DFT results

r2SCAN meta-GGA run on tetragonal tin cadmium selenide SnCdSe2 (space group P-4m2, #115) finished: lowest Γ-point phonon frequency excluding acoustic modes (imaginary reported as negative) = -52.51 cm^-1
ωB97X run on Al4PAs3 (space group I-42m) finished: calculated smallest direct gap = 6.434 eV
HSE06 hybrid DFT run on KRb3Ag4Se4 (space group I4mm) finished: calculated electronic band gap = 1.38 eV
HSE06 hybrid DFT run on monoclinic intermetallic TaRuCoPt (space group P2/m, #10) finished: mean atomic volume = 13.8 Å^3/atom
r2SCAN meta-GGA run on hexagonal intermetallic GaSn (space group P-6m2, #187) finished: ρλ along the c-axis = 6.023 10⁻¹⁶ Ω m²
r2SCAN meta-GGA run on tetragonal osmium aluminum silicide Os6AlSi (space group P4/mmm, #123) finished: lowest Γ-point phonon frequency excluding acoustic modes (imaginary reported as negative) = -79.33 cm^-1
r2SCAN meta-GGA run on rhombohedral ordered In0.8Al0.2P0.2As0.8 (space group R3m, #160), uniaxial strain ε = -1% along [11-20] (remark: without LO-TO splitting) finished: highest-frequency Γ mode without LO–TO splitting = 363 cm^-1
HSE06 hybrid DFT run on cubic potassium sodium zinc fluoride K2NaZnF6 (space group Fm-3m, #225) finished: calculated electronic band gap = 0.00 eV
PET-OMat-S+D3(BJ) (machine-learned potential) run on monoclinic indium aluminum sulfide InAl2S3 (space group C2/m, #12) finished: mean atomic volume = 23.3 Å^3/atom
MS1 run on rhombohedral lithium tantalum bismuth oxide Li2TaBiO6 (space group R3, #146), ε_biax = +1% in the (0001) plane finished: calculated smallest direct gap = 1.928 eV
r2SCAN+D3(BJ) run on trigonal HfPtSSe3 (space group P3m1, #156), ε_biax = +1.5% in the (0001) plane (remark: without LO-TO splitting) finished: highest-frequency Γ mode without LO–TO splitting = 298 cm^-1
HISS+SOC run on tetragonal Sr2ScSbO6 (space group I4/m, #87) finished: calculated smallest direct gap = 6.664 eV
DFT (PBEsol) run on tetragonal scandium silver silicide ScAg2Si2 (space group I4/mmm, #139) finished: bulk elastic modulus = 117 GPa
r2SCAN meta-GGA run on Hf5CN4 (space group I4/m), at 6 GPa finished: mean atomic volume = 11.5 Å^3/atom
HSE06 hybrid DFT run on Sc6O (space group P-31m), at 1 GPa finished: density of states within about 0.2 eV of the Fermi energy = 1.065 states/eV per atom
r2SCAN meta-GGA run on monoclinic Ba3SrAsSe2I (space group Pm, #6) finished: average electron effective mass = 0.41 m₀